Simulation summary

According to ωB97X-D3(BJ), gaseous TiF3(NH2)⁺ (doublet, cation of: amidotrifluorotitanium) has a Hirshfeld charge on the Ti atom of 0.97 e, a Hirshfeld charge on each F atom of -0.14 e, a Hirshfeld charge on the amido ligand of 0.45 e, a Hirshfeld spin population on the Ti atom of 0.03, a Hirshfeld spin population on each F atom of 0.00 and a Hirshfeld spin population on the amido ligand of 0.95.
At the ωB97X-D3(BJ) level, gaseous TiF2(OH) (name: difluoro(hydroxo)titanium) shows a Hirshfeld charge on the Ti atom of 0.72 e, a Hirshfeld charge on each F atom of -0.27 e, a Hirshfeld charge on the hydroxo ligand of -0.17 e, a Hirshfeld spin population on the Ti atom of 0.99, a Hirshfeld spin population on each F atom of 0.00 and a Hirshfeld spin population on the hydroxo ligand of 0.01.
At the ωB97X-D3(BJ) level, gaseous Ti(NCO)(OMe)3 (name: (isocyanato)trimethoxotitanium) shows a Hirshfeld charge on the Ti atom of 0.69 e, a Hirshfeld charge on the isocyanato ligand of -0.32 e and a Hirshfeld charge on each methoxo ligand of -0.12 e.
At the ωB97X-D3(BJ) level, gaseous TiCl4(NMe3) (name: tetrachloro(trimethylamine)titanium) shows a Hirshfeld charge on the Ti atom of 0.39 e, a least positive Hirshfeld charge on one Cl atom of -0.16 e, a most positive Hirshfeld charge on one Cl atom of -0.14 e and a Hirshfeld charge on the trimethylamine ligand of 0.20 e.
According to ωB97X-D3(BJ), gaseous Ti(OEt)⁻ (triplet, anion of: ethoxotitanium) has a Hirshfeld charge on the Ti atom of -0.56 e, a Hirshfeld charge on the ethoxo ligand of -0.44 e, a Hirshfeld spin population on the Ti atom of 1.97 and a Hirshfeld spin population on the ethoxo ligand of 0.03.
At the ωB97X-D3(BJ) level, gaseous TiMe4⁻ (doublet, anion of: tetramethyltitanium) shows a Hirshfeld charge on the Ti atom of 0.39 e, a Hirshfeld charge on each methyl ligand of -0.35 e, a Hirshfeld spin population on the Ti atom of 0.92 and a Hirshfeld spin population on each methyl ligand of 0.02.
At the ωB97X-D3(BJ) level, gaseous TiCl2(NMe2)2 (name: dichlorobis(dimethylamido)titanium) shows a Hirshfeld charge on the Ti atom of 0.45 e, a least positive Hirshfeld charge on one Cl atom of -0.23 e, a most positive Hirshfeld charge on one Cl atom of -0.21 e and a Hirshfeld charge on each dimethylamido ligand of 0.01 e.
At the ωB97X-D3(BJ) level, gaseous TiCl3(NHMe) (name: trichloro(methylamido)titanium) shows a Hirshfeld charge on the Ti atom of 0.46 e, a least positive Hirshfeld charge on one Cl atom of -0.17 e, a most positive Hirshfeld charge on one Cl atom of -0.14 e and a Hirshfeld charge on the methylamido ligand of 0.02 e.
At the ωB97X-D3(BJ) level, gaseous TiCp(NH2)2⁺ (singlet, cation of: diamido(cyclopentadienyl)titanium) shows a Hirshfeld charge on the Ti atom of 0.67 e, a Hirshfeld charge on the cyclopentadienyl ligand of 0.34 e and a Hirshfeld charge on each amido ligand of 0.00 e.
At the ωB97X-D3(BJ) level, gaseous Ti(NH2)3⁺ (singlet, cation of: triamidotitanium) shows a Hirshfeld charge on the Ti atom of 0.91 e and a Hirshfeld charge on each amido ligand of 0.03 e.
According to ωB97X-D3(BJ), gaseous TiPhCl3⁺ (doublet, cation of: trichloro(phenyl)titanium) has a Hirshfeld charge on the Ti atom of 0.48 e, a Hirshfeld charge on the phenyl ligand of 0.63 e, a Hirshfeld charge on each Cl atom of -0.04 e, a Hirshfeld spin population on the Ti atom of 0.04, a Hirshfeld spin population on the phenyl ligand of 0.92 and a Hirshfeld spin population on each Cl atom of 0.03.
At the ωB97X-D3(BJ) level, gaseous TiCl⁻ (triplet, anion of: titanium monochloride) shows a Hirshfeld charge on the Ti atom of -0.56 e, a Hirshfeld charge on the Cl atom of -0.43 e, a Hirshfeld spin population on the Ti atom of 1.96 and a Hirshfeld spin population on the Cl atom of 0.04.
According to ωB97X-D3(BJ), gaseous Ti(NH2)2(NMe2)2⁻ (doublet, anion of: diamidobis(dimethylamido)titanium) has a Hirshfeld charge on the Ti atom of 0.39 e, a Hirshfeld charge on each amido ligand of -0.32 e, a Hirshfeld charge on each dimethylamido ligand of -0.38 e, a Hirshfeld spin population on the Ti atom of 0.89, a Hirshfeld spin population on each amido ligand of 0.03 and a Hirshfeld spin population on each dimethylamido ligand of 0.03.
According to ωB97X-D3(BJ), gaseous Ti(OMe)3(SMe)⁻ (doublet, anion of: (methanethiolato)trimethoxotitanium) has a Hirshfeld charge on the Ti atom of 0.43 e, a least positive Hirshfeld charge on one methoxo ligand of -0.38 e, a most positive Hirshfeld charge on one methoxo ligand of -0.34 e, a Hirshfeld charge on the methanethiolato ligand of -0.36 e, a Hirshfeld spin population on the Ti atom of 0.88 and a lowest Hirshfeld spin population on one methoxo ligand of 0.01.
At the ωB97X-D3(BJ) level, gaseous TiCpF⁺ (doublet, cation of: (cyclopentadienyl)fluorotitanium) shows a Hirshfeld charge on the Ti atom of 0.89 e, a Hirshfeld charge on the cyclopentadienyl ligand of 0.33 e, a Hirshfeld charge on the F atom of -0.22 e, a Hirshfeld spin population on the Ti atom of 0.97, a Hirshfeld spin population on the cyclopentadienyl ligand of 0.04 and a Hirshfeld spin population on the F atom of -0.01.
At the ωB97X-D3(BJ) level, gaseous TiCl3(SMe)⁺ (doublet, cation of: trichloro(methanethiolato)titanium) shows a Hirshfeld charge on the Ti atom of 0.49 e, a Hirshfeld charge on each Cl atom of -0.01 e, a Hirshfeld charge on the methanethiolato ligand of 0.52 e, a Hirshfeld spin population on the Ti atom of 0.01, a Hirshfeld spin population on each Cl atom of 0.03 and a Hirshfeld spin population on the methanethiolato ligand of 0.94.
At the ωB97X-D3(BJ) level, gaseous TiOBr⁻ (triplet, anion of: bromooxotitanium) shows a Hirshfeld charge on the Ti atom of -0.02 e, a Hirshfeld charge on the O atom of -0.55 e, a Hirshfeld charge on the Br atom of -0.43 e, a Hirshfeld spin population on the Ti atom of 1.99, a Hirshfeld spin population on the O atom of -0.04 and a Hirshfeld spin population on the Br atom of 0.05.
At the ωB97X-D3(BJ) level, gaseous TiCl(OMe)2 (name: chlorodimethoxotitanium) shows a Hirshfeld charge on the Ti atom of 0.58 e, a Hirshfeld charge on the Cl atom of -0.26 e, a Hirshfeld charge on each methoxo ligand of -0.16 e, a Hirshfeld spin population on the Ti atom of 0.99, a Hirshfeld spin population on the Cl atom of 0.01 and a Hirshfeld spin population on each methoxo ligand of 0.
At the ωB97X-D3(BJ) level, gaseous TiCp(NH2) (name: amido(cyclopentadienyl)titanium) shows a Hirshfeld charge on the Ti atom of 0.34 e, a Hirshfeld charge on the cyclopentadienyl ligand of -0.10 e, a Hirshfeld charge on the amido ligand of -0.24 e, a Hirshfeld spin population on the Ti atom of 1.81, a Hirshfeld spin population on the cyclopentadienyl ligand of 0.16 and a Hirshfeld spin population on the amido ligand of 0.03.
At the ωB97X-D3(BJ) level, gaseous TiCpMe (name: (cyclopentadienyl)(methyl)titanium) shows a Hirshfeld charge on the Ti atom of 0.36 e, a Hirshfeld charge on the cyclopentadienyl ligand of -0.08 e, a Hirshfeld charge on the methyl ligand of -0.28 e, a Hirshfeld spin population on the Ti atom of 1.83, a Hirshfeld spin population on the cyclopentadienyl ligand of 0.15 and a Hirshfeld spin population on the methyl ligand of 0.02.
According to ωB97X-D3(BJ), gaseous Ti(C5Me5)(OMe)⁻ (doublet, anion of: methoxo(pentamethylcyclopentadienyl)titanium) (remark: a ground state's spin is unsure; more diffuse functions might bind the anion more) has a Hirshfeld charge on the Ti atom of 0.03 e, a Hirshfeld charge on the pentamethylcyclopentadienyl ligand of -0.61 e, a Hirshfeld charge on the methoxo ligand of -0.42 e, a Hirshfeld spin population on the Ti atom of 1.11, a Hirshfeld spin population on the pentamethylcyclopentadienyl ligand of -0.05 and a Hirshfeld spin population on the methoxo ligand of -0.07.
According to ωB97X-D3(BJ), gaseous TiCl3(OSiH3)⁻ (doublet, anion of: trichloro(siloxo)titanium) has a Hirshfeld charge on the Ti atom of 0.35 e, a least positive Hirshfeld charge on one Cl atom of -0.33 e, a most positive Hirshfeld charge on one Cl atom of -0.32 e, a Hirshfeld charge on the siloxo ligand of -0.37 e, a Hirshfeld spin population on the Ti atom of 0.89 and a lowest Hirshfeld spin population on one Cl atom of 0.03.
At the ωB97X-D3(BJ) level, gaseous TiCp2⁺ (doublet, cation of: bis(cyclopentadienyl)titanium) shows a Hirshfeld charge on the Ti atom of 0.51 e, a Hirshfeld charge on each cyclopentadienyl ligand of 0.24 e, a Hirshfeld spin population on the Ti atom of 0.91 and a Hirshfeld spin population on each cyclopentadienyl ligand of 0.04.
According to ωB97X-D3(BJ), gaseous TiCl(OMe)3⁻ (doublet, anion of: chlorotrimethoxotitanium) has a Hirshfeld charge on the Ti atom of 0.45 e, a Hirshfeld charge on the Cl atom of -0.39 e, a least positive Hirshfeld charge on one methoxo ligand of -0.38 e, a most positive Hirshfeld charge on one methoxo ligand of -0.33 e, a Hirshfeld spin population on the Ti atom of 0.90 and a Hirshfeld spin population on the Cl atom of 0.04.